First-principles data

* alpha-quartz SiO2 (P3221), C on O's site next to Mg on Si's site, charge -1, spin 1/2, about C1 symmetry, nucleus: Si with 4 O at 1.60 to 1.63 Å, 2.9 Å from the atom with the most spin: HSE (remark: the isotropic part lacks core polarization) ²⁹Si Fermi contact term -14.0 MHz, anisotropic ²⁹Si hyperfine constant b (A∥ = a + 2b) -2.36 MHz
* β-silicon nitride, O-on-N substitution complexed with a vacancy on the N sublattice, charge +1, spin 1/2, on the N site with 3 Si at a mean 1.73 Å and the N site with 3 Si at a mean 1.74 Å, about Cs symmetry, nucleus: Si with 2 N at 1.76 Å, with the most spin: HSE (remark: this charge is never the stable one; the isotropic part lacks core polarization) ²⁹Si Fermi contact term 64.4 MHz, anisotropic ²⁹Si hyperfine constant b (A∥ = a + 2b) -31.7 MHz
* 4H-silicon carbide, interstitial F complexed with interstitial O, 4H polytype, charge 0, spin 1/2, about Cs symmetry, nucleus: Si with 4 C at 1.88 to 1.91 Å, 4.6 Å from the atom with the most spin: r2SCAN on HSE06 geometries (remark: this charge is never the stable one; the isotropic part lacks core polarization) ²⁹Si Fermi contact term -30.0 MHz, anisotropic ²⁹Si hyperfine constant b (A∥ = a + 2b) -4.86 MHz
* Si2N2O (Cmc21), vacancy of O next to a vacancy of O, charge +1, spin 1/2, about Cs symmetry, nucleus: Si with 3 N at 1.69 to 1.70 Å, with the most spin, mean of 2 alike: r2SCAN on HSE06 geometries (remark: this charge is never the stable one; the isotropic part lacks core polarization) ²⁹Si Fermi contact term -175 MHz, anisotropic ²⁹Si hyperfine constant b (A∥ = a + 2b) -21.9 MHz